compound  space group  theory  result
NH4GaBP2O8(OH)  P21/c  DFT-r2SCAN  formation energy -1.80 eV per atom
CaLaY2  R-3m  DFT-r2SCAN  states at the Fermi level 1.31 per eV per atom
CuBiSF2  Cmcm, orthorhombic  r2SCAN shifted to the HSE06 gap+SOC  refractive index at long wavelengths 2.36; electronic permittivity 5.56; refractive index at 589 nm 2.55; birefringence at long wavelengths 0.283; birefringence at 589 nm 0.422; onset of direct absorption at 1 per μm 2.76 eV
SnPtCoO6  P4_2nm, tetragonal  DFT-HSE06  computed least direct gap 1.03 eV
Na2CaHfO4  P2/m  DFT-r2SCAN  computed least direct gap 4.27 eV; computed band gap with spin-orbit coupling 4.27 eV
MgC2S2O6F6 (magnesium triflate)  R-3, rhombohedral  r2SCAN+rVV10  gap slope with pressure 102 meV/GPa; computed gap slope with log volume -1.72 eV; computed least direct gap slope with log volume -2.73 eV; hydrostatic bulk modulus 16.8 GPa
Hf6C3O2N  C2/m, monoclinic  DFT-r2SCAN  nearest neighbours (Hf–C) 2.22 Å; nearest neighbours (Hf–N) 2.29 Å; nearest neighbours (Hf–O) 2.36 Å
Sn2Al4La3  C2/m, monoclinic  DFT-r2SCAN  elastic constant (C11) 122 GPa; elastic constant (C12) 41.2 GPa; elastic constant (C13) 23.6 GPa; elastic constant (C22) 151 GPa; elastic constant (C23) 38.6 GPa; elastic constant (C33) 135 GPa
α-rubidium telluride  Pnma, orthorhombic  r2SCAN+SOC  valence spin splitting 0.00 meV; valence spin splitting coefficient α 0.00 eV Å; conduction spin splitting 0.00 meV; conduction spin splitting coefficient α 0.00 eV Å
Pd4Y3Si4  Immm, orthorhombic  DFT-r2SCAN  permittivity at 633 nm (ε1) 7.4; permittivity at 633 nm (ε2) 17
Bi2Y2O7  P2_1, monoclinic  DFT-r2SCAN  electron density of states mass 5.6 m_e; effective density of conduction states at 300 K 3.3e+20 per cm³; distance to the next conduction band 0.21 eV; hole mass 11 m_e; hole density of states mass 15 m_e; effective density of valence states at 300 K 1.5e+21 per cm³
Zn2Ag5Ca2  P4/mmm, tetragonal  DFT-r2SCAN  interband ε2 (0.5 eV) 97; interband ε2 (0.75 eV) 56; interband ε2 (1 eV) 36; interband ε2 (1.25 eV) 19; interband ε2 (1.5 eV) 15; interband ε2 (2 eV) 7.2
Rh2GeBi  Pmc2_1, orthorhombic  DFT-r2SCAN  states at the Fermi level 0.18 per eV per atom
ULi2Cs3Br9  P-3m1, trigonal  r2SCAN+U  other spins edge below the valence band top 0.16 eV; other spins edge above the conduction band bottom 1.02 eV
RuMnBa2O6  C2/m, monoclinic  r2SCAN+U  nearest neighbours (Mn–O) 1.90 Å; nearest neighbours (Ru–O) 1.90 Å; nearest neighbours (Ba–O) 2.75 Å
AgPdSr3  P2_1/c, monoclinic  DFT-r2SCAN  field gradient Vzz (Pd) -6.25 ×10²¹ V/m²; field gradient's asymmetry (Pd) 0.07; quadrupole coupling size (Pd) 99.7 MHz; highest NQR line (Pd) 29.9 MHz; field gradient Vzz (Ag) 5.60 ×10²¹ V/m²; field gradient's asymmetry (Ag) 0.85